cubic BAs in F-43m, silicon substitutional on arsenic (Si_As), charge -1; PBEsol; Si-B bond length (4 nearest B atoms): 2.03 Å; spring constant along the Si–B axis for each of the 4 nearest B atoms: 9.0 eV/Å²